Formula & Case & Method & Remark & Result \\
\hline
NH$_3$ on Ru(10-15) with 5.9 preadsorbed C$_2$H$_5$ per nm² & 1.35 nm² cell & rev-vdW-DF2 & this method missed its lab check on clean surfaces; the layer has a lower arrangement that the search missed; the search may have missed a lower arrangement of the layer & adsorption energy (negative if bound) -0.77 eV; change in adsorption energy from the clean surface (positive if weaker) 0.57 eV \\
thiophene adsorbed on amorphous SiO2 with 4.1 OH per nm² & coverage 0.69 per nm², intact & RPBE-D3//r2SCAN+rVV10 & the same calculation in r2SCAN+rVV10 missed its lab check; one small patch, and a learned potential made the glass; the surface is metastable, as it has a lower form & adsorption energy (negative if bound) -0.64 eV \\
GaEt3 adsorbed on bare wurtzite ZnO(10-10) & coverage 0.75 per nm², intact & ωB97M-V//r2SCAN+rVV10 & not checked against measurements & adsorption energy (negative if bound) -2.13 eV \\
NH$_3$ on amorphous Al$_2$O$_3$ with fluorine at 7.2 per nm² & coverage 0.90 per nm², intact & RPA@PBEsol//r2SCAN+rVV10 & not checked against measurements; one small patch, and a learned potential made the glass; the surface is metastable, as it has a lower form; a bond of the surface opens & adsorption energy (negative if bound) -1.64 eV \\
HNMe2 adsorbed on amorphous HfO2 with 6.7 F per nm² & coverage 0.84 per nm², intact & RPBE-D3//r2SCAN+rVV10 & not checked against measurements; one small patch, and a learned potential made the glass; the surface is metastable, as it has a lower form; a bond of the surface opens & adsorption energy (negative if bound) -1.55 eV \\
N2H4 adsorbed on Si(100)-(2×1), with one NH2 and one H on each dimer, and every NH2 on the same side of the row & coverage 0.85 per nm², intact & ωB97M-V//r2SCAN+rVV10 & not checked against measurements & adsorption energy (negative if bound) -0.48 eV \\
SiI$_4$/monolayer MoS$_2$, freestanding & coverage 0.72 per nm², intact & ωB97M-V//r2SCAN+rVV10 & not checked against measurements & adsorption energy (negative if bound) -0.70 eV \\
AlCl₃ on β-Si₃N₄(0001) with surface coverages of 6.0 OH/nm² and 6.0 NH/nm² & coverage 0.67 per nm², intact & r2SCAN+rVV10 & not checked against measurements; counts from the monomer, though the vapour can be largely dimers; the surface is metastable, as it has a lower form; a bond of the surface opens & adsorption energy (negative if bound) -2.22 eV \\
CH$_4$ on Mo(110) with 5.3 preadsorbed CH$_3$ per nm² & 1.12 nm² cell & RPBE//rev-vdW-DF2 & the same calculation in rev-vdW-DF2 missed its lab check on clean surfaces & adsorption energy (negative if bound) 0.07 eV; change in adsorption energy from the clean surface (positive if weaker) -0.01 eV \\
PCl$_3$ on clean NiSi(010) (Pnma setting, b the shortest axis) & coverage 0.89 per nm², intact & r2SCAN+rVV10 & not checked against measurements; the thin slab distorts; the surface is metastable, as it has a lower form; at best metastable, as a reacted form is lower in r2SCAN+rVV10 & adsorption energy (negative if bound) -2.41 eV \\
N,N'-diisopropylformamidine adsorbed on bare Cu(111) & coverage 0.67 per nm², intact & rev-vdW-DF2 & the same calculation in r2SCAN+rVV10 missed its lab check & adsorption energy (negative if bound) -1.28 eV \\
W(CO)6 adsorbed on hydroxylated bixbyite Y2O3(111), with 3.1 bridging OH per nm² & coverage 0.52 per nm², intact & ωB97M-V//r2SCAN+rVV10 & not checked against measurements & adsorption energy (negative if bound) -1.45 eV \\
cyclic fragment cyclo[CH(SiH$_3$)CHCHCHCH] on the Si-terminated IrSi(011) slab (cell axes b < a < c) & - & optB88-vdW//rev-vdW-DF2 & the same calculation in rev-vdW-DF2 missed its lab check; some starts fell apart, so it may be short-lived & adsorption energy (negative if bound) -1.57 eV; formation energy (against SiH4(g), CH4(g) and H2(g)) 4.39 eV \\
adsorbed CH$_3$ species on the N-terminated (10-11) facet of ε-phase TaN & - & r2SCAN+rVV10//rev-vdW-DF2 & the same calculation in rev-vdW-DF2 missed its lab check & adsorption energy (negative if bound) -2.74 eV; formation energy (against CH4(g) and H2(g)) -0.39 eV \\
ZrCl$_4$ adsorbed on hydroxylated hexagonal La$_2$O$_3$(0001) with 10.0 OH per nm² & coverage 0.83 per nm², intact & ωB97M-V//r2SCAN+rVV10 & not checked against measurements; one of several forms of this termination; the surface is metastable, as it has a lower form; a bond of the surface opens & adsorption energy (negative if bound) -4.01 eV \\
atomic Cl adsorbed on Mo/Si-terminated tetragonal MoSi2(110) & - & rev-vdW-DF2 & this method missed its lab check & adsorption energy (negative if bound) -3.73 eV; formation energy (against HCl(g) and H2(g)) -1.45 eV \\